* amorphous HfO2/monolayer WSe2 stack, model's 30 Se atoms bonded to three W in the monolayer WSe2 in a stack: PBEsol on HSE06+D3(BJ) geometries (remark: atoms' shifts narrowly missed their lab check; one small model of the interface) mean initial-state Se 3d binding-energy shift (relative to the mean line inside the monolayer WSe2) 0.00 eV, lowest initial-state Se 3d binding-energy shift (relative to the mean line inside the monolayer WSe2) -0.12 eV, highest initial-state Se 3d binding-energy shift (relative to the mean line inside the monolayer WSe2) 0.29 eV